According to r2SCAN + one-dimensional multiphonon theory with HSE06 coupling, P_{Si}-V_{Si} in 4H-SiC (P6_3mc, hexagonal) (h and k Si sites, moment 3 μB for q = 0 and 2 μB for q = -1, metastable structure for q = 0) (remark: from an extrapolated curve; other routes probably dominate; such values missed their lab check badly, and real capture can be far faster) has a σn(T = 300 K) for direct multiphonon capture of an electron at a defect of charge 0 of 2.9e-20 cm².
According to HSE06-D3(BJ)//r2SCAN+rVV10, the reaction La(acnac)3* + 3 H* (on O) → La vacancy holding 3 H + La(acnac)3(g) (acnac = 4-iminopent-2-en-2-olate) at a top La atom (originally bonded to 6 O) on pristine (0001) facet of h-La2O3 (1.20 nm² supercell) (remark: not checked against measurements; a state may be metastable; crowded by its periodic images) has an E_des of the etch product of 4.58 eV.
According to r2SCAN+rVV10, the reaction Si-O + HBr → Si-Br + H-O of one molecule with one Si-O bond in methyl-terminated OSG (SiCOH) with Me/Si ≈ 0.33 (Si30C10O55H30 cell) (at the bond giving the lowest saddle point located) (remark: barely checked against measurements; the glass is a bond-switching model; probably about 0.2 eV too low, to judge by coupled cluster on molecules; the attacked bond doesn't fully break) has a reaction barrier measured from the molecule's most stable state beside the bond of 1.10 eV.
At the RPBE//r2SCAN+rVV10 level, the reaction N(surface) + 3/2 Br2(g) → 3 Br(surface) + 1/2 N2(g) on reconstruction of the clean β-phase Si3N4 (0001) face, with 2.7 N removed per nm² and 3 Br put in place of each (1.50 nm² supercell) (remark: not checked against measurements; a rebuilt layer, which a real surface needn't reach; its edge-sharing tetrahedra may be unusually reactive) shows an integral reaction energy at this coverage, averaged from zero coverage of -4.17 eV.
According to rev-vdW-DF2, an ordered monolayer of the phosphonic acid C11H25O4P (R-PO(OH)2 → RPO3H* + ½ H2, R = 11-hydroxyundecyl) on clean Ir(111) single-crystal surface (grafting density 4.49 molecules/nm², 2 per simulation cell) has a count of tail torsion angles in the gauche state of 0 per cell, a mean molecule–substrate bond count of 2 per molecule and a mean molecule–substrate oxygen–iridium bond distance of 2.16 Å.
At the r2SCAN on r2SCAN+rVV10 geometries level, an N atom (in C6H18N3Zr; bonded to 2 C and Zr, and to Al of the surface) of the adsorbed product of the step O-H* + Zr(NMe2)4 → O-Zr(NMe2)3* + HNMe2 on chlorinated α-phase Al2O3(0001) bearing 5.1 terminal chlorine (Cl) and 5.1 bridging OH groups per nm² (adsorption density 0.73 nm⁻²) (remark: the product may have lower forms) shows a Bader effective charge of nitrogen in the ground state of -1.49 e, a final-state partial charge on N from Bader analysis, including the charge of the core hole of -1.31 e and an extra electrons in the adsorbate's Bader volumes with the core hole relative to the ground state (overestimate of charge transfer) of 0.18.
According to HSE06 on r2SCAN geometries, interstitial Ni at the perfect 60° dislocation in Si (Fd-3m, cubic) (Burgers vector 1/2⟨110⟩, line along ⟨110⟩, glide plane (111), core structure: glide set, with a 5/7 ring and its core atoms paired along the line, one defect per 15.4 Å of line) (remark: not checked against measurements) has a most stable charge state at the dislocation core with the Fermi level at mid-gap of 0.00 e and an equilibrium charge state q in the bulk for EF = E_VBM + Eg/2 of 0.00 e.
At the r2SCAN with a full core hole level, an O atom (neighbours Zn at 1.82 Å (which has 3 O), In at 2.10 Å (5 O), In at 2.23 Å (5 O); 3.91 Å from the defect) at an O vacancy (charge 0; the missing O was bonded to 3 In and 1 Ga; nearest metals In at 2.0 Å, Ga at 2.0 Å, In at 2.2 Å, In at 2.5 Å and Zn at 3.5 Å) in reduced-density amorphous InGaZnO4 (ρ = 4.75 g cm⁻³) (broadening = 1 eV, energy calibrated to expt. ZnO peak) (remark: such values missed their lab check; a learned potential made the glass) shows an O K-edge XANES peak energy (peak 5 of 5) of 547.0 eV.
According to G0W0@ωB97X-D3(BJ)//ωB97X-D3(BJ), gaseous GeCp2 (name: bis(cyclopentadienyl)germanium) has a negative of the energy of occupied level 7 relative to vacuum, counted from the highest, degenerate levels grouped of 13.5 eV, a negative of the energy of occupied level 8 relative to vacuum, counted from the highest, degenerate levels grouped of 13.5 eV, a negative of the energy of occupied level 9 relative to vacuum, counted from the highest, degenerate levels grouped of 16.1 eV, a negative of the energy of occupied level 10 relative to vacuum, counted from the highest, degenerate levels grouped of 17.3 eV and a negative of the energy of occupied level 11 relative to vacuum, counted from the highest, degenerate levels grouped of 17.8 eV.
At the HSE06 level, N_{O}-O_{N} in Si2N2O (Cmc2_1, orthorhombic) (charge -1, spin 1/2, about C1 symmetry, nucleus: N with 3 Si at 1.73 to 1.74 Å, 2.69 Å from the atom with the most spin) (remark: this charge is never the stable one) shows a ¹⁴N isotropic hyperfine coupling constant of 8.63 MHz, a ¹⁴N anisotropic hyperfine constant b (A∥ = a + 2b) of 2.52 MHz, a CQ(¹⁴N) of -2.02 MHz, a η_EFG of 0.05, a ∫(ρ↑ − ρ↓) dV over the atom's Voronoi cell of 0.057 electrons and an atomic s spin population ρs (PAW sphere) of 0.003 electrons.
According to DD-PBE0 on HSE06 geometries, Ga_{Al}-Li_{Al} in AlN (charge 0, spin 1, about Cs symmetry, nucleus: Al with 4 N at 1.87 to 1.91 Å, 4.62 Å from the atom with the most spin, mean of 2 alike) has a ²⁷Al CQ of 5.17 MHz and a ∫(ρ↑ − ρ↓) dV over the atom's Voronoi cell of -0.003 electrons.
According to DD-PBE0 on HSE06 geometries, C_{O}-C_{O} in polar orthorhombic HfO2 (Pca2_1, orthorhombic) (charge +1, spin 1/2, on the O site with 4 Hf at a mean 2.18 Å and the O site with 4 Hf at a mean 2.18 Å, about C1 symmetry, nucleus: Hf with 6 O at 2.02 to 2.26 Å and 1 C at 2.43 Å, 2.43 Å from the atom with the most spin) (remark: hardly checked against measurements for such a metal; the electron may be partly the host's own; the orbital term is left out, and may be large; the isotropic part lacks core polarization) has an isotropic hyperfine coupling constant of ¹⁷⁷Hf of -11.6 MHz and a ¹⁷⁷Hf anisotropic hyperfine parameter b (A∥ = a + 2b) of -0.50 MHz.